Cl-for-Al substitution at the Σ5 (310)[001] symmetric tilt grain boundary in RhAl of CsCl type, one solute atom per 0.84 nm² | r²SCAN (remark: not checked against measurements; the solute relaxes over 1 Å off that site) | segregation energy at the most stable site, relative to a substitutional site in bulk RhAl (negative = favorable segregation): -2.34 eV